DFT results

According to Stillinger-Weber (force field), Cd3SSeTe (space group Imm2) has a K0 of 50 GPa.

At the DFT (PBEsol) level, Ti2AgPdGa2 (space group P-6m2, no. 187) shows a K0 of 142 GPa.

At the DFT (PBEsol) level, Y2ScCu3O6 (space group C2/m, no. 12) (remark: doubtful: it relaxed to a cell whose proportions differ from the given one's by over 8%) shows a K0 of 134 GPa.

According to PET-OMAD-S (machine-learned potential), HfZr2GeC4 (space group P3m1) has a K0 of 148 GPa.

At the PET-OMat-S (machine-learned potential) level, Ni2AgAl3 (space group P4/mmm, no. 123) shows a K0 of 131 GPa.

According to SevenNet-l3i5 (machine-learned potential), ordered Ga0.2Al0.8N (space group I-4, no. 82) has a K0 of 193 GPa.

At the HISS level, RuPtZnAl (space group F-43m) shows a K0 of 223 GPa.

According to PET-OMat-S (machine-learned potential), CaPt3Al2 (space group P6/mmm, no. 191) has a K0 of 129 GPa.

At the DFT (PBEsol) level, Ca2OTe (space group P4/nmm, no. 129) shows a K0 of 57 GPa.

At the DFT (PBEsol) level, Hg2MnZnS2Se2 (space group P1) shows a K0 of 57 GPa.

According to DFT (PBEsol), Cd2Hg2Se2STe (space group Pm, no. 6) has a K0 of 50 GPa.

According to rVV10, HfWPtS6 (space group P3m1, no. 156) has a K0 of 47 GPa.